Simulation summary

| Compound | Method | Result |
|---|---|---|
| P-6m2 WC(10-10) on C2/c Y2SiO5(10-1) | r2SCAN+rVV10 | shortest film–substrate distance 1.48 Å; interfacial dipole 1.54 eV |
| I4/mmm SrGa4 (101)/P-62m SrP (10-10) | r2SCAN+rVV10 | shortest film–substrate distance 2.38 Å; interfacial dipole 1.93 eV |
| R-3 BaSnF6 (01-12)/I-42d SiO2 (100) | r2SCAN+rVV10 | shortest film–substrate distance 1.60 Å |
| P63/mmc Ti2AlC (0001)/P-3m1 BaMg2P2 (10-11) | r2SCAN+rVV10 | shortest film–substrate distance 2.42 Å; interfacial dipole 2.61 eV |
| P-62m Pd2Si (10-10)/Cmcm BaPd (010) | r2SCAN+rVV10 | shortest film–substrate distance 2.38 Å; Φ(Pd2Si) − Φ(BaPd) 2.56 eV |
| P3121 IrGe4 (10-11)/P-4m2 AlInAs2 (100) [zincblende (110)] | r2SCAN+rVV10 | shortest film–substrate distance 2.49 Å; interfacial dipole 0.0460 eV |
| Cmce Ga (111)/R-3c AlF3 (11-20) | r2SCAN+rVV10 | shortest film–substrate distance 2.43 Å; interfacial dipole -1.30 eV |
| P21/c HfO2 (11-1)/Pn-3m SiC2N4 (100) | r2SCAN+rVV10 | shortest film–substrate distance 1.63 Å |